First-principles data

Within r2SCAN, Ba3Sn13 (#38) is found to have a mean Bader basin volume (Ba) of 28.7 Å³ and a mean Bader basin volume (Sn) of 32.6 Å³.